Computed values

[r²SCAN] AlV5 (No. 65), pressure: 5 GPa: DOS within ~0.2 eV of EF = 0.882 states/eV per atom
[LDA] Mo3S4Se2 (No. 156): DOS within ~0.2 eV of EF = 0.448 states/eV per atom
[HSEsol] Sc2YMgO (No. 123): DOS within ~0.2 eV of EF = 0.464 states/eV per atom
[GGA-PBEsol] AlTi2InSb4 (No. 160): DOS within ~0.2 eV of EF = 0.598 states/eV per atom, spin polarisation in the vicinity of the Fermi level = -17.38 %, maximum site-projected spin moment = 0.780 μB